DFT results

* chalcopyrite BeGeP₂, temperature: 300: DFT (PBEsol) maximum directional κ_lat at T = 300 K from the phonon BTE with PBEsol force constants 58.10 W m-1 K-1, directionally averaged isotopically pure lattice thermal conductivity κ_lat at 300 K from the Boltzmann transport equation with the PBEsol functional 67.79 W m-1 K-1, PBEsol-BTE ratio of four-phonon to total scattering for heat-transporting modes at T = 300 K 6.2 %, MFP above which phonons contribute half of κ_L at 300 K from the Boltzmann transport equation with PBEsol 470.1 nm, a-axis lattice thermal conductivity at 300 K (BTE, PBEsol) 56.97 W m-1 K-1, κ_L along b at 300 K (BTE, PBEsol) 56.97 W m-1 K-1